We ran HLE16 on Cs2VMnF6 (space group Fm-3m) and found that its calculated electronic band gap is 1.75 eV. When Ti₃Te₂Se (space group R32) is calculated with HSE06, the calculated electronic band gap is 0.00 eV. We ran PBEsol+DMFT on CuCl₃ (space group C2/m) (-3.6% uniaxial strain along [001], other dimensions held) and found that its calculated electronic band gap is 0.00 eV. When Ba₃Ga₂WO₉ (space group P3̄m1) (on the lattice of Ba3In2WO9) is calculated with r2SCAN, the calculated electronic band gap is 2.63 eV. When Ca2HgNAs (space group P4/mmm) (on the lattice of Ca2HgNSb) is calculated with HSE06, the calculated electronic band gap is 0.00 eV. We ran r2SCAN on CoSnPb (space group Ima2) and found that its calculated electronic band gap is 0.00 eV. We ran HSE06 on Zn3PI3 (space group Pm) and found that its calculated electronic band gap is 3.02 eV. We ran TASK on KNO₃ (potassium nitrate) (space group R32) and found that its calculated electronic band gap is 4.31 eV. We ran DSH on ScHAt2 (space group P63/mmc) (on the lattice of YHAt2) and found that its calculated electronic band gap is 3.12 eV. When AlBN2 (space group Pmc21) is calculated with r2SCAN, the calculated electronic band gap is 4.75 eV. When In₂NP (space group P3m1) (at 1.5 GPa) is calculated with PBEsol, the calculated electronic band gap is 0.00 eV. When NiAs-type magnesium telluride (space group P6₃/mmc) (+1.5% biaxial strain in the (11-20) plane) is calculated with HISS+SOC, the calculated electronic band gap is 1.54 eV. Measurements on unstrained MgTe (phase not stated) find a band gap of 3.49 eV. When rock-salt InSe (space group Fm-3m) is calculated with PBEsol, the calculated electronic band gap is 0.00 eV. In experiments on InSe (layered), the band gap is 1.29 eV (indirect). When BiIn₂SbTe₆ (space group Cm) (+6.75% shear strain between [100] and [010]) is calculated with rVV10, the calculated electronic band gap is 0.00 eV. We ran DD-r2SCANH on InAlPAs (space group P3m1) (at 1 GPa) and found that its calculated electronic band gap is 2.25 eV. We ran PBE0 on Mg₆SeTe₅ (space group R3) (+3% biaxial strain in the (10-10) plane) and found that its calculated electronic band gap is 3.45 eV.